B$_{2}$NP in R3m, no. 160, (11$\bar{2}$0) surface plane, film thickness 7.2 Å | SevenNet-0 (machine-learned potential) | surface energy 0.21 J/m2
GaAlNP in P3m1, (11-20) surface, 8.6 Å film | SevenNet-l3i5 (machine-learned potential) | surface energy 0.19 J/m2
lithium iron dioxide (LiFeO$_{2}$) in I4$_{1}$/amd, no. 141, (001) surface plane, film thickness 4.1 Å | rigid-ion Morse (force field) | surface energy 2.18 J/m2
θ-tantalum(III) nitride in P$\bar{6}$m2, no. 187, (11$\bar{2}$0) surface plane, film thickness 5.9 Å | r2SCAN | surface energy 3.35 J/m2
gallium monophosphide (GaP), (110) surface plane, film thickness 5.8 Å | MS2 (remark: doubtful: it includes the strain energy of another functional's geometry) | surface energy 0.93 J/m2; vs expt.: surface energy 1.5 J/m² (single crystal, (110) face, indentation bend fracture)
MoAl$_{5}$ in P6$_{3}$22, no. 182, (10$\bar{1}$0) surface plane, film thickness 8.5 Å | PBEsol | surface energy 2.11 J/m2
ordered Hf$_{0.5}$Ti$_{0.5}$N in Pmmn, no. 59, (001) surface plane, film thickness 6.2 Å | r2SCAN+SOC (remark: doubtful: it includes the strain energy of another functional's geometry) | surface energy 3.02 J/m2
Bi$_{4}$Te$_{2}$Se in R$\bar{3}$m, no. 166, (11$\bar{2}$0) surface plane, film thickness 4.4 Å | PBE (remark: doubtful: it includes the strain energy of another functional's geometry) | surface energy 0.30 J/m2
Hf$_{4}$AuZn in C2/m, no. 12, (100) surface plane, film thickness 22.7 Å | BLYP (remark: doubtful: it includes the strain energy of another functional's geometry) | surface energy 2.35 J/m2
lutetium orthoniobate (LuNbO$_{4}$) in P2$_{1}$, no. 4, (001) surface plane, film thickness 5.3 Å | LAK (remark: doubtful: it includes the strain energy of another functional's geometry) | surface energy 2.13 J/m2
Fe5Ni in Cmmm, (010) surface, 5.9 Å film | PBEsol | surface energy 2.75 J/m2
VWCN in R3m, no. 160, (11$\bar{2}$0) surface plane, film thickness 9.1 Å | PBEsol (remark: doubtful: it includes the strain energy of another functional's geometry) | surface energy 2.54 J/m2
L10 NiCu in P4/mmm, (110) surface, 10.6 Å film | PBE | surface energy 1.87 J/m2
molybdenum monophosphide (MoP) in P$\bar{6}$m2, no. 187, (11$\bar{2}$0) surface plane, film thickness 9.6 Å | PBEsol | surface energy 2.73 J/m2
Al$_{4}$C$_{2}$Si in R$\bar{3}$m, no. 166, (11$\bar{2}$0) surface plane, film thickness 7.1 Å | r2SCAN (remark: doubtful: it includes the strain energy of another functional's geometry) | surface energy 1.21 J/m2
epsilon-Ag$_{3}$Sn in Pmmn, no. 59, (100) surface plane, film thickness 9.6 Å | LDA | surface energy 1.01 J/m2
NbWSi$_{4}$ in C2/m, no. 12, (100) surface plane, film thickness 4.0 Å | PBEsol | surface energy 2.37 J/m2
ordered Sc$_{0.8}$Al$_{0.2}$N in C2/m, no. 12, (100) surface plane, film thickness 13.6 Å | PBE | surface energy 3.30 J/m2
lithium magnesium nitride (LiMgN) in Pnma, no. 62, (001) surface plane, film thickness 12.5 Å | MACE-MPA-0+D3(BJ) (machine-learned potential) | surface energy 2.26 J/m2
ordered W$_{0.75}$Mo$_{0.25}$ in Cmmm, no. 65, (010) surface plane, film thickness 4.5 Å | PBE | surface energy 2.98 J/m2
Zr$_{2}$Fe in I4/mcm, no. 140, (101) surface plane, film thickness 8.3 Å | LDA (remark: doubtful: it includes the strain energy of another functional's geometry) | surface energy 2.12 J/m2
C38-type manganese aluminum germanide, (100) surface plane, film thickness 3.8 Å | r2SCAN (remark: doubtful: it includes the strain energy of another functional's geometry) | surface energy 1.28 J/m2
TaCo$_{2}$Cu in P3m1, no. 156, (11$\bar{2}$0) surface plane, film thickness 5.3 Å | PBEsol | surface energy 1.85 J/m2
Ga$_{2}$AlAs$_{3}$ in Imm2, no. 44, (010) surface plane, film thickness 18.3 Å | PW91 (remark: doubtful: it includes the strain energy of another functional's geometry) | surface energy 0.59 J/m2
Mg$_{4}$GaBi in R$\bar{3}$m, no. 166, (11$\bar{2}$0) surface plane, film thickness 4.7 Å | PBE (remark: doubtful: it includes the strain energy of another functional's geometry) | surface energy 0.56 J/m2
IrNiGe$_{2}$ in Pmn2$_{1}$, no. 31, (100) surface plane, film thickness 7.3 Å | PBE | surface energy 1.54 J/m2
ordered Sc$_{0.5}$In$_{0.5}$N in R$\bar{3}$m, no. 166, (10$\bar{1}$0) surface plane, film thickness 5.6 Å | LDA (remark: doubtful: it includes the strain energy of another functional's geometry) | surface energy 2.84 J/m2
L12 LaPb3 in Pm-3m, (111) surface, 5.7 Å film | SevenNet-0 (machine-learned potential) | surface energy 0.37 J/m2
NbSi2C3 in P3m1, (11-20) surface, 7.9 Å film | r2SCAN (remark: doubtful: it includes the strain energy of another functional's geometry) | surface energy 2.10 J/m2
ordered In$_{0.4}$Ga$_{0.2}$Al$_{0.4}$As in R3m, no. 160, (11$\bar{2}$0) surface plane, film thickness 8.3 Å | LDA (remark: doubtful: it includes the strain energy of another functional's geometry) | surface energy 0.71 J/m2
alpha-zirconium monosilicide, (001) surface plane, film thickness 5.3 Å | MACE-MPA-0 (machine-learned potential) | surface energy 2.22 J/m2
AlGa2P3 in Cmc21, (100) surface, 5.8 Å film | PBE | surface energy 0.69 J/m2